Simulation summary

[r²SCAN+rVV10] GeCl₄ on Si(100)-(2×1) where every dimer carries one OH on one atom and one H on the other, the OH always on the same side of the row, coverage 0.85 per nm², reacted: split into GeCl3 (on Si) and Cl (on Si), 1 Ge-Cl bond opened (remark: not checked against measurements; the clean slab may have lower forms; other products may be lower): reactive adsorption energy from the gas (negative if exothermic) = -1.37 eV
[vdW-DF2] hexafluoroacetylacetone (enol) adsorbed on bare RuO2(110), coverage 0.85 per nm², reacted: split into C5HO2F6 (on Ru) and H (on O), 1 O-H bond opened (remark: the same calculation in r2SCAN+rVV10 missed its lab check; other products may be lower): reactive adsorption energy from the gas (negative if exothermic) = -2.41 eV
[rev-vdW-DF2//r²SCAN+rVV10] HfCp(NMe2)3 adsorbed on hydroxylated rutile SnO2(110), with 4.7 terminal OH and 4.7 bridging OH per nm², coverage 0.78 per nm², reacted: HfC11H24N3 (with H from the surface, on O) (remark: not checked against measurements; depends on the slab's thickness; other products may be lower): reactive adsorption energy from the gas (negative if exothermic) = -1.42 eV
[HSE06-D3//r²SCAN+rVV10] PCl₃/hydroxylated α-Al₂O₃(0001), bridging OH density 15.3 nm⁻², coverage 0.73 per nm², reacted: split into PCl2 (on O) and HCl (with H from the surface, unbound), 1 P-Cl bond opened (remark: not checked against measurements; other products may be lower): reactive adsorption energy from the gas (negative if exothermic) = -1.19 eV
[ωB97M-V//r²SCAN+rVV10] MeOH adsorbed on bare monoclinic HfO2(001), coverage 0.95 per nm², reacted: split into CH3O (on Hf) and H (on O), 1 O-H bond opened (remark: the surface is metastable, as it has a lower form; other products may be lower): reactive adsorption energy from the gas (negative if exothermic) = -2.82 eV
[ωB97M-V//r²SCAN+rVV10] GaMe3 adsorbed on bare In0.5Ga0.5As(110), coverage 0.69 per nm², reacted: split into GaC2H6 (on As) and CH3 (on Ga), 1 Ga-C bond opened (remark: the same calculation in r2SCAN+rVV10 missed its lab check; the alloy is an ordered stand-in; other products may be lower): reactive adsorption energy from the gas (negative if exothermic) = -1.48 eV
[vdW-DF2] Br₂ on unpassivated, bare Ru(0001), coverage 0.99 per nm², reacted: split into 2 × Br (on Ru), 1 Br-Br bond opened (remark: the same calculation in r2SCAN+rVV10 missed its lab check): reactive adsorption energy from the gas (negative if exothermic) = -4.18 eV
[RPBE-D3//r²SCAN+rVV10] GaMe3 adsorbed on bare Ge(100), with buckled dimers (p(2×2)), coverage 0.78 per nm², reacted: split into GaC2H6 (on Ge) and CH3 (on Ge), 1 Ga-C bond opened (remark: the same calculation in r2SCAN+rVV10 missed its lab check; other products may be lower): reactive adsorption energy from the gas (negative if exothermic) = -1.65 eV
[rev-vdW-DF2] NF₃ adsorption complex on fully NH-terminated TiN(111), the NH sitting in the following N layer positions, coverage 1.08 per nm², reacted: split into NHF2 (with H from the surface, unbound) and F (on Ti), 1 F-N bond opened (remark: not checked against measurements; an idealized termination; other products may be lower): reactive adsorption energy from the gas (negative if exothermic) = -2.59 eV
[RPBE] O2 adsorbed on bare β-Mo2N(001), coverage 0.69 per nm², reacted: split into 2 × O (on Mo), 1 O-O bond opened (remark: the same calculation in r2SCAN+rVV10 missed its lab check; the surface is metastable, as it has a lower form; other products may be lower): reactive adsorption energy from the gas (negative if exothermic) = -5.58 eV
[rev-vdW-DF2] Co(CO)₃(NO) on unpassivated, bare Ir(111), coverage 0.98 per nm², reacted: split into CoC2NO3 (on Ir) and CO (on Ir), 1 Co-C bond opened (remark: the same calculation in r2SCAN+rVV10 missed its lab check; other products may be lower): reactive adsorption energy from the gas (negative if exothermic) = -3.44 eV
[rev-vdW-DF2] O₃ on unpassivated, bare Al(111), coverage 0.91 per nm², reacted: split into 3 × O (on Al), 2 O-O bonds opened (remark: the same calculation in r2SCAN+rVV10 missed its lab check; other products may be lower): reactive adsorption energy from the gas (negative if exothermic) = -15.48 eV
[r²SCAN+rVV10] HCHO/a-SiO₂ with 4.1 surface OH groups per nm², coverage 0.69 per nm², reacted: its O on 1 Si, its C on 1 O, inserted into a surface bond, and in the surface 1 Si-O bond opened (remark: this method missed its lab check; one small patch, and a learned potential made the glass; the surface is metastable, as it has a lower form; other products may be lower): reactive adsorption energy from the gas (negative if exothermic) = -1.64 eV
[rev-vdW-DF2//r²SCAN+rVV10] AlMe3 adsorbed on fluorinated wurtzite ZnO(0001), with 5.6 bridging F per nm², coverage 0.92 per nm², reacted: split into AlC2H6 (on F and Zn) and CH3 (on Zn), 1 Al-C bond opened (remark: not checked against measurements; the slab has an unscreened polarization field; counts from the monomer, though the vapour can be largely dimers; other products may be lower): reactive adsorption energy from the gas (negative if exothermic) = -2.87 eV
[rev-vdW-DF2//r²SCAN+rVV10] WF₆ on clean AlN(10-10), coverage 1.08 per nm², reacted: split into WF4 (on Al and N) and 2 × F (on Al), 2 W-F bonds opened (remark: not checked against measurements; other products may be lower): reactive adsorption energy from the gas (negative if exothermic) = -6.17 eV
[r²SCAN+rVV10] SiCl₄ adsorbed on a bare Si₀.₅Ge₀.₅(100) slab, p(2×2), dimers buckled, coverage 0.82 per nm², reacted: split into SiCl3 (on Ge) and Cl (on Si), 1 Si-Cl bond opened (remark: this method missed its lab check; one random arrangement of the alloy; other products may be lower): reactive adsorption energy from the gas (negative if exothermic) = -2.23 eV